Computed values

Rb4TlNp3Se8 (R-3m) was studied in r2SCAN+rVV10, where its ⟨V<sub>Bader</sub>⟩(Rb) equals 28.9 Å³, its ⟨V<sub>Bader</sub>⟩(Tl) equals 27.0 Å³, its ⟨V<sub>Bader</sub>⟩(Np) equals 22.0 Å³ and its ⟨V<sub>Bader</sub>⟩(Se) equals 37.8 Å³.
Within r2SCAN shifted to the HSE06 gap, the barium nickel uranium sulfide BaNiUS<sub>3</sub> (Cmcm) is found to have a real part of the refractive index for E ∥ a at 589 nm of 3.26, a refractive index n along [010] at λ = 589 nm of 3.07 and a RI at 589 nm (along c) of 3.49.